DFT results

BaCa₂SnBr₈ [P2/m] | r²SCAN+rVV10 | distance to the next valence band: 0.95 eV
K₂AcReN₄ [I-4] | r²SCAN shifted to the HSE06 gap | refractive index at 589 nm (across c): 2.37 | refractive index at 589 nm (along c): 2.29
PdAu2Sn4 [C2/m] | r2SCAN | absorption of a small sphere in water (400 to 700 nm): 11 μm²/μm³ | absorption of a small sphere in water (700 to 1350 nm): 3.1 μm²/μm³
Y2Cu3AuGe4 [P-4m2] | r2SCAN | interband ε2 (0.5 eV): 68 | interband ε2 (0.75 eV): 38 | interband ε2 (1 eV): 28 | interband ε2 (1.25 eV): 21 | interband ε2 (1.5 eV): 21 | interband ε2 (2 eV): 20
Hf₄Zr₂Ga₃N₃ [C2/c] | r2SCAN | states at the Fermi level per eV per atom of its element (Hf 5d): 0.47 | states at the Fermi level per eV per atom of its element (Zr 4d): 0.55 | states at the Fermi level per eV per atom of its element (Ga 4s): 0.013 | states at the Fermi level per eV per atom of its element (Ga 4p): 0.20 | states at the Fermi level per eV per atom of its element (N 2p): 0.051
Ti₂RhPt [C2/m] | r2SCAN | states at the Fermi level: 0.77 per eV per atom
Ba₂Se₃ [I4₁md] | r²SCAN+rVV10 | electron mass (in the ab plane): 0.36 m_e | electron mass (along c): 42 m_e
Ag₂ZrF₆ [C2/c] | r²SCAN shifted to the HSE06 gap | refractive index at long wavelengths: 1.68 | electronic permittivity: 2.81 | refractive index at 589 nm: 1.69 | birefringence at long wavelengths: 0.038 | birefringence at 589 nm: 0.041 | Abbe number: 56
PtI₄ (platinum(IV) iodide) [Pbca] | r²SCAN+rVV10 | distance to the next valence band: 0.00 eV
CsSrNbO₄ [P2₁/m] | r²SCAN shifted to the HSE06 gap | refractive index at long wavelengths: 1.72 | electronic permittivity: 2.96 | refractive index at 589 nm: 1.75 | birefringence at long wavelengths: 0.074 | birefringence at 589 nm: 0.079 | Abbe number: 41
CrCl₂F₄ [C2/m] | r²SCAN+rVV10 | nearest neighbours (Cr–F): 1.79 Å | nearest neighbours (Cl–Cl): 1.96 Å
ZrTiC [C2/m] | r2SCAN | mean Bader basin volume (Zr): 17.4 Å³ | mean Bader basin volume (Ti): 13.6 Å³ | mean Bader basin volume (C): 14.7 Å³
CeCd₂MnO₆ [P2₁/c] | r²SCAN+U | mean spins with what they induce (Mn): 3 μB
KTlZnCl₆ [P312] | r²SCAN+rVV10 | distance to the next valence band: 0.00 eV
TiV₂Rh [F-43m] | r2SCAN (remark: metallic, and in good metals electrons carry most of the heat) | bulk over shear modulus: 2.14 | longitudinal sound speed: 6.00 km/s | transverse sound speed: 3.22 km/s | mean sound speed: 3.60 km/s | Debye temperature: 443 K | minimum lattice thermal conductivity: 1.2 W/(m K)
CsSbSiS₄ [P2₁/m] | r²SCAN+rVV10 | mean Bader basin volume (Cs): 38.5 Å³ | mean Bader basin volume (Sb): 21.9 Å³ | mean Bader basin volume (Si): 5.5 Å³ | mean Bader basin volume (S): 31.9 Å³